Simulation summary

| Compound | Symmetry | System | Method | Calculated min. direct gap [eV] |
|---|---|---|---|---|
| GeSiO4 | P21/c | +2.4% biaxial strain in the (010) plane | HSE06@PBE | 4.084 |